Computed values

We ran r2SCAN meta-GGA on hexagonal Al₅C₃N (P6₃/mmc) and found that its band gap's slope at 300 K is -0.42 meV/K, its band gap's zero point shift is -275 meV, its band gap's shift at 300 K is -338 meV, its band gap's change from 0 to 300 K is -63 meV and its mean electronic permittivity is 6.50.